Computed values

Compound, Symmetry, Theory, Cell volume per atom [Å³/atom]
Cu5PuBr12, C2/m, r2SCAN+rVV10, 26.0